| compound | symmetry | system | theory | remark | magnetization M [μ_B/atom] | experiment |
|---|---|---|---|---|---|---|
| tetragonal V-Fe compound V3Fe4 | I4/mmm | +2% biaxial strain in the (001) plane | mBEEF | doubtful | 0.9 | - |
| NbV2Pb6 | C222 | - | optB88-vdW | - | 0.4 | - |
| tetragonal Pd-Co-Cu-In compound Pd8CoCuIn6 | I4/mmm | - | DFT (PBEsol) | - | 0.1 | - |
| monoclinic Sr2YRuO6 (strontium yttrium ruthenium oxide) | C2/m | - | PBEsol+SOC | - | 0.3 | - |
| tetragonal W-Mo-Fe compound W5Mo4Fe | P4/mmm | - | r2SCAN meta-GGA | - | 0.2 | - |
| URh2Ge2 | I4/mmm | - | r2SCAN meta-GGA | - | 0.0 | - |
| monoclinic Cl2H4MnO2 | C2/m | +3% uniaxial strain along [001] | DFT-LDA | not the ground state | 0.6 | - |
| FePd6Sb | P4/mmm | - | r2SCAN meta-GGA | - | 0.6 | - |
| Co2RuSi2 | R3m | on the lattice of Co2NiSi2 | DFT (PBEsol) | - | 0.2 | - |
| LuO3V perovskite | - | at 5 GPa | DFT (PBEsol) | - | 0.4 | - |
| tetragonal Br2CuH4O4Pb2 | P4mm | - | HSE06 hybrid DFT | - | 0.1 | - |
| alpha-Fe | - | +3% biaxial strain in the (110) plane, other dimensions held | LDA (VWN) | - | 2.2 | unstrained Fe (bcc, Im-3m): saturation moment per atom 2.2 μB (0 K) |
| tetragonal Cs3CrO8 (cesium chromium oxide) | I-42m | - | revTPSS | - | 0.1 | - |
| orthorhombic Al2CoCrPt2Ti2 | Pmmm | +1.5% uniaxial strain along [100] | AM05 | - | 0.0 | - |
| monoclinic SSe5Sn2V | Cm | - | DFT-LDA | - | 0.1 | - |
| tetragonal Mn-Rh-Ni compound MnRh5Ni2 | I4/mmm | - | DFT (PBEsol) | - | 0.2 | - |
| tetragonal GdGeRu2Si | I4mm | - | MVS | - | 1.4 | - |
| Y2CoCuO6 | R-3 | - | r2SCAN meta-GGA | - | 0.1 | - |
| cubic Ba2MoWO6 (barium molybdenum tungsten oxide) | Fm-3m | - | r2SCAN+SOC | - | 0.2 | - |
| tetragonal TiFeN (titanium iron nitride) | P4/nmm | spins parallel | r2SCAN meta-GGA | - | 0.9 | - |
| tetragonal Fe-Pt-Pd compound FePt3Pd12 | P4/mmm | - | SOGGA11 | - | 0.3 | - |
| rhombohedral C4Cr4NW | R-3m | - | DFT (PBEsol) | - | 0.4 | - |
| tetragonal CsRb2MnO4 (cesium rubidium manganese oxide) | I-42m | at 1.5 GPa | AM05 | - | 0.2 | - |
| hexagonal MnI3 (manganese iodide) | P63/mcm | - | PBEsol+SOC | - | 1.0 | - |